Calculated properties

Ta5VCN5 [P3m1] | HISS | density of states within about 0.4 eV of the Fermi level 0.194 states/eV per atom
La2Rh3Zn [R-3m], La_Rh⁰ defect, 24-atom supercell | BEEF-vdW | density of states within about 0.4 eV of the Fermi level 0.588 states/eV per atom
ZrV9Mo2Si4 [P1], well-separated dopants | TM | density of states within about 0.4 eV of the Fermi level 1.054 states/eV per atom
Ni7B3 [P63mc], v_Ni⁰ defect (site 1 of 3), 40-atom supercell | PBEsol | density of states within about 0.4 eV of the Fermi level 0.608 states/eV per atom
Ti5Nb5Mo2 [C2/m], Nb-site vanadium (next to 2 Mo, 4 Nb and 8 Ti), dopant: V, 6.67% | PBEsol | density of states within about 0.4 eV of the Fermi level 1.437 states/eV per atom
Fe3Ni [I4/mmm], Cu_Fe defect (site 1 of 2), 1 in every 27 substituted | r2SCAN | density of states within about 0.4 eV of the Fermi level 0.656 states/eV per atom | spin polarisation near the Fermi level -59.46 % | net spin moment of the cell 79.65 μB | largest spin moment on one atom 3.027 μB
Nb2Mn3Rh [P63/mmc] | r2SCAN | density of states within about 0.4 eV of the Fermi level 1.008 states/eV per atom
La5TlSe2S2 [Cm] | BLYP | density of states within about 0.4 eV of the Fermi level 0.550 states/eV per atom
Y4Ag3Zn [P4/mmm], Au_Zn defect, 1 in every 4 substituted | HSE12s | density of states within about 0.4 eV of the Fermi level 0.600 states/eV per atom
MgScNiCu [F-43m], Mg_Cu⁰ defect, 32-atom supercell | AM05 | density of states within about 0.4 eV of the Fermi level 0.676 states/eV per atom
Co2In3 [P-3m1], Fe substituting for Co, 1 in 12 | PBEsol | density of states within about 0.4 eV of the Fermi level 0.985 states/eV per atom | spin polarisation near the Fermi level -30.97 % | largest spin moment on one atom 2.392 μB
purple plague (AuAl2) [Fm-3m], Rh_Al defect, 1 in every 32 substituted | r2SCAN (remark: doubtful) | density of states within about 0.4 eV of the Fermi level 0.333 states/eV per atom
V6PtGa [Pm-3], neutral Pt vacancy, 32-atom cell | MS-PBEl | density of states within about 0.4 eV of the Fermi level 1.202 states/eV per atom
Sc4SbTe3 [Cmmm], Bi_Sb defect, 1 in every 4 substituted | r2SCAN | density of states within about 0.4 eV of the Fermi level 0.687 states/eV per atom
Fr2AgTlI6 [Fm-3m], Mg_Tl defect, 1 in every 4 substituted | PBEsol (remark: doubtful) | density of states within about 0.4 eV of the Fermi level 0.552 states/eV per atom
Ti2Nb2GaC3 [P63/mmc] | r2SCAN+SOC | density of states within about 0.4 eV of the Fermi level 0.426 states/eV per atom
Zr4MoIn3 [P4/mmm], v_In⁰ defect (13-fold site), 32-atom supercell | r2SCAN | density of states within about 0.4 eV of the Fermi level 0.602 states/eV per atom
ordered PdSe0.5S1.5 [P21], As_Se defect, 1 in every 4 substituted | r2SCAN | density of states within about 0.4 eV of the Fermi level 0.220 states/eV per atom
AgGa3Al [P63mc], v_Ga⁰ defect (next to 3 Al and 9 Ga), 40-atom supercell | LDA | density of states within about 0.4 eV of the Fermi level 0.358 states/eV per atom
ScTiGe [P4/nmm] | PBEsol | density of states within about 0.4 eV of the Fermi level 0.892 states/eV per atom
ordered Zr0.5Ti0.5CuSi2 [P4mm] | r2SCAN | density of states within about 0.4 eV of the Fermi level 0.395 states/eV per atom
CaMg4Rh [Pmma], Mg_Ca⁰ defect, 24-atom supercell | optB86b-vdW | density of states within about 0.4 eV of the Fermi level 0.516 states/eV per atom
Ca3Pd2 [R-3], Ca_Pd⁰ defect, 30-atom supercell | HISS | density of states within about 0.4 eV of the Fermi level 0.398 states/eV per atom
TaWSe3Te [P3m1] | r2SCAN+SOC | density of states within about 0.4 eV of the Fermi level 0.376 states/eV per atom